With PBEsol, we obtain for CdZnTe2 in P3m1 (+1.6% uniaxial strain along [1-100], other dimensions held) a calculated smallest direct gap of 0.645 eV.